Computed values

NbW3S8 (Imm2) by GGA-PBEsol (remark: doubtful: it includes the strain energy of another functional's geometry) => ΔEf -1.0 eV per atom